First-principles data

Calculations on a two-dimensional crystal of niobium disulfide (NbS2) (two layers, turned 180°, S over S) with rev-vdW-DF2 yield an electron work function of 6.3 eV.
Calculations on a two-dimensional crystal of carbon (C) with rev-vdW-DF2 (remark: doubtful) yield an electron work function of 4.4 eV.
Calculations on a sheet of TaS2 (two layers, turned 180°, S over a hollow) with r²SCAN yield an electron work function of 6.1 eV.